* wurtzite zinc oxide (space group P63mc), N_O defect, neutral defect, S = 1/2, directionally averaged: HSE06 (partly with r2SCAN force constants) + T-matrix and Boltzmann transport (remark: the same calculation in r2SCAN missed its lab check; leaves out scattering by the defect's spin or reorientation; the change in the bonds probably reaches beyond the atoms calculated) defect density threshold for 10% suppression of κ_ph at T = 300 K 1.9e+19 cm⁻³, defect density threshold for 50% suppression of κ_ph at T = 300 K 2.7e+20 cm⁻³